With DFT-r2SCAN, we obtain for a silver-for-platinum substitution in cubic PtMoHf2 (space group #225) (1 of 8 replaced) a density of states within about 0.4 eV of the Fermi level of 0.421 states/eV per atom.

With HSE03, we obtain for Sc2MoGa5 (space group I4mm) a calculated band gap of 0.00 eV.

With DFT-HSE06, we obtain for Cu2ZnSiS2Te2 (space group C2) a calculated widest gap near the Fermi level of 1.801 eV and a calculated gap between filled and empty levels of 1.801 eV.

Calculations on Ba substituting for Rb in RbKC2 (space group Pnma) (1 in 8) with HSE12 yield a calculated widest gap near the Fermi level of 4.152 eV, a calculated gap between filled and empty levels of 0.690 eV, a net spin moment of the cell of 1 μB and a largest spin moment on one atom of 0.143 μB.

With r²SCAN+rVV10, we obtain for orthorhombic SnInTa4C2 (space group #38) a density of states within about 0.4 eV of the Fermi level of 0.433 states/eV per atom.

With TM, we obtain for NbV2S6 (space group P-31m) a density of states within about 0.4 eV of the Fermi level of 0.589 states/eV per atom, a spin polarisation near the Fermi level of 46.75 % and a largest spin moment on one atom of 1.112 μB.

With DFT-HSE06, we obtain for tetragonal GaLa3O (space group #123) a density of states within about 0.2 eV of the Fermi level of 0.753 states/eV per atom.

Calculations on a phosphorus-for-nitrogen substitution in cubic copper palladium nitride (space group #221) (1 of 7 replaced) with DFT-HSE06 (remark: doubtful: the k-points may have missed a band edge, or a crossing of bands) yield a density of states within about 0.4 eV of the Fermi level of 0.060 states/eV per atom.

With DFT-PBEsol, we obtain for orthorhombic NiPt2Ta (space group #59) a volume of 14.3 Å³/atom.

Calculations on the (11-20) surface plane of rhombohedral AlIn3N4 (space group #166) (4.8 Å thin film) with vdW-DF3-opt1 (remark: doubtful) yield a work function of 4.74 eV.

Calculations on a (001)-oriented slab of ZrTl2Br6 (thickness: approx. 12 Å, indexing: ordered cell) with N12-SX yield a calculated smallest direct gap of 3.733 eV.

With DFT-HSE06, we obtain for a (100) film of SrPd2Si2 (about 8 Å thick) a calculated band gap of 0.00 eV.

With HSEsol, we obtain for rhombohedral Ni7Ca3Ge2 (space group #166) a density of states within about 0.4 eV of the Fermi level of 0.354 states/eV per atom.

With DFT-HSE06, we obtain for TaNbNi2Al4 (space group Cm) a density of states within about 0.2 eV of the Fermi level of 0.555 states/eV per atom.

With DFT-PBEsol, we obtain for the (11-20) surface plane of rhombohedral ZnCd4S4Se (space group #160) (6.1 Å thin film) an electron affinity of 4.07 eV.

Calculations on the (110) surface plane of tetragonal Zn5Zr4Ca (space group #123) (9.5 Å thin film) with MS-B86bl (remark: doubtful: it includes the strain energy of another functional's geometry) yield a surface energy of 1.36 J/m2.

Calculations on the (11-20) surface of CaVGe3 (space group P63/mmc) (9.2 Å film) with DFT-r2SCAN (remark: doubtful: the cells may be in different spin or electronic states, so their differences needn't come from the stated change) yield a density of states within about 0.2 eV of the Fermi level of 0.404 states/eV per atom.

Calculations on orthorhombic MgCo2Si (space group #71) with SevenNet-l3i5 (machine-learned potential) yield a bulk modulus of 166 GPa.

Calculations on tetragonal SnNb8 (space group #139) with DFT-PBEsol yield a lowest optical phonon at the zone centre (negative if imaginary) of 74.69 cm⁻¹.

Calculations on the (010) surface of Ga3AlN4 (space group Cm) (6.3 Å film) with DFT-r2SCAN yield a surface energy of 2.08 J/m2.

With DFT-r2SCAN, we obtain for monoclinic AlIn5P5As (space group #6) a calculated widest gap near the Fermi level of 1.124 eV and a calculated gap between filled and empty levels of 1.124 eV.

With DFT-HSE06, we obtain for monoclinic SnAl5W2Hf4 (space group #10) (two widely spaced dopants) (remark: doubtful: it includes the strain energy of another functional's geometry) an interaction energy of the pair (negative for attraction) of 0.154 eV.

Calculations on monoclinic InAu3Ag (space group #15) with DFT-PBEsol yield a density of 15.30 g/cm³, a mean distance to the nearest neighbour of 2.887 Å and a mean distance from In to its 12 nearest neighbours of 2.926 Å.

With DFT-r2SCAN, we obtain for Ca2Mg5Y (space group I4/mmm) an energy of formation of -0.07 eV/atom.

Calculations on hexagonal In3Cu2RhMg3 (space group #189) with DFT-HSE06 yield a calculated band gap of 0.00 eV.

Calculations on the (0001) surface plane of rhombohedral calcium hafnate (space group #148) (10.1 Å thin film) with DFT-HSE06 yield a mean distance to the nearest neighbour of 2.093 Å, a distance between the film's outermost nuclei of 8.617 Å and a shortest distance between two atoms of 2.033 Å.

Calculations on tetragonal AlIn2As2Sb (space group #119) with PET-OMat-S (machine-learned potential) yield a lowest optical phonon at the zone centre (negative if imaginary) of 42.39 cm⁻¹.

With DFT-PBEsol, we obtain for monoclinic Au6Rb4Cs2SbAs3 (space group #6) an onset of strong absorption (10 per μm) of 1.752 eV, a reflectance at 589 nm of 42.31 %, a refractive index at 589 nm of 3.946, an extinction coefficient at 589 nm of 1.703, a refractive index at 193 nm of 1.291 and an extinction coefficient at 193 nm of 1.270.

Calculations on tetragonal CoCuCsS2 (space group #119) with DFT-PBEsol yield a density of states within about 0.2 eV of the Fermi level of 0.813 states/eV per atom, a spin polarisation near the Fermi level of -50.92 % and a largest spin moment on one atom of 1.831 μB.

With DFT-r2SCAN, we obtain for an aluminum-for-silicon substitution in langasite-type Ba3Ga3Si2NbO14 (1 of 4 replaced) a lattice constant a of 8.586 Å, a lattice constant c of 5.184 Å, a mean distance from the doped site to its 4 nearest neighbours of 1.748 Å and a change in volume per atom of 0.831 %.

With mTASK, we obtain for the (010) surface of SrAuSbTe3 (space group P21/m) (8.8 Å film) an electron affinity of 3.04 eV.

Calculations on an aluminum-for-tin substitution in tetragonal Sn4CuNi (space group #123) (1 of 16 replaced) with DFT-HSE06 yield a density of states within about 0.4 eV of the Fermi level of 0.316 states/eV per atom.